DFT results

Crystal & Symmetry & System & Functional & Remark & Bulk modulus K [GPa] \\
\hline
CdPb4SeTe4 & No. 44 & - & r²SCAN & - & 30 \\
W2Mo2S5Te3 & No. 156 & - & PET-OMat-S+D3(BJ) (machine-learned potential) & - & 61 \\
CaVMnP2 & No. 119 & - & rVV10 & doubtful: it relaxed to a cell whose proportions differ from the given one's by over 8% & 68 \\
Sr2TiMoO6 & No. 225 & - & HSE06 & - & 198 \\
Ca2TiBiSe6 & R-3 & - & PET-OMat-S (machine-learned potential) & - & 45 \\
BaIn2O4 & No. 166 & - & r2SCAN+D3(BJ) & - & 100 \\
Ni5In2Bi & I4/mmm & - & PBEsol & - & 142 \\
MgZnSeTe & No. 25 & - & PBEsol & - & 48 \\
ZrMnCoSn & No. 216 & - & BEEF-vdW & - & 160 \\
CoAgSn2 & No. 164 & - & PET-OMat-S (machine-learned potential) & - & 77 \\
Sc4Te3S4 & C2/m & - & PET-OMat-S (machine-learned potential) & - & 53 \\
BaSi4O9 & C2 & on the lattice of PbSi4O9 & HSE06 & - & 169 \\
NaScS2 & No. 194 & - & LDA & - & 61 \\
VIr3 & I4/mmm & - & PBEsol & - & 350 \\
cubic perovskite BaMoO3 & - & - & WC & - & 198 \\
AgCo3Al4 & No. 123 & - & r²SCAN & - & 158 \\